## TiV2O4 in Fd-3m, (111) surface, ending in half a plane of V over 4 O, from the bulk band edges
HSE06 results
conduction band minimum below the vacuum level: 1.32 eV

## C10H6CdN12 in No. 141
r²SCAN+rVV10 results
theoretical monolayer band gap: 3.79 eV
theoretical minimum direct band gap of the monolayer: 3.80 eV

## RbInS2 in C2/c, (111) surface, ending in In over 2 Rb
r²SCAN+rVV10 results
outward displacement of the outermost In atoms relative to the slab centre: -0.50 Å

## Bi3TeSe6 in No. 11
r²SCAN+rVV10 results
interlayer spacing in the crystal: 11.45 Å
minimum interatomic separation between neighbouring layers: 3.39 Å

## Ga2BaSe4 in No. 66, selenium-on-gallium antisite
DD-RSH-CAM results
(-1/-2) CTL above the VBM: 2.69 eV
(-1/-2) CTL below the CBM: 0.75 eV
(-2/-3) CTL above the VBM: 2.96 eV
(-2/-3) CTL below the CBM: 0.49 eV

## thortveitite-type Sc2Ge2O7 in C2/m, Sc migration by the vacancy mechanism, charge: 3, path: the easiest
r²SCAN on a learned potential's paths results
activation barrier for hopping: 1.74 eV

## m-HfO2, substitutional sulfur impurity at the oxygen site adjacent to a substitutional indium impurity at the hafnium site
PBE0 results
remark: In_Hf–S_O(+5) can rearrange into a lower defect; In_Hf–S_O(+5) may not be converged; a level of In_Hf–S_O may be missing
(+5/+3) CTL above the VBM: 1.52 eV

## Sc2SrF8 in No. 12, scandium vacancy
r²SCAN with HSE06 band edges results
remark: further charges may be stable
zero-phonon line energy E_ZPL for capture of an electron by the defect with charge -2: 4.72 eV
Franck-Condon shift dFC for capture of an electron by a center of charge -2: 2.39 eV
average phonon energy ⟨ħω⟩ for electron trapping at a defect of charge -2: 42 meV
lower bound on the HR factor for electron capture at charge -2: 56.9
classical barrier height Eb for radiationless electron capture at defect charge -2: 0.57 eV
luminescence band maximum for radiative capture of an electron by the defect with charge -2: 2.33 eV

## Te in P63mc
r²SCAN+rVV10 results
Te–Te nearest-neighbor distance: 3.04 Å

## alpha-PbO, (001) surface plane, outermost layer Pb, subsurface 2 O, from the bulk band edges
r²SCAN+rVV10 results
ionization potential: 4.29 eV

## LaSO4Cl in No. 14, (100) surface plane, outermost layer O, subsurface SO
r²SCAN results
outward displacement of the outermost O atoms relative to the slab centre: 0.00 Å

## diamond (C), substitutional silicon
HSE06 results
magnetic moment (q = 0): 0 μ_B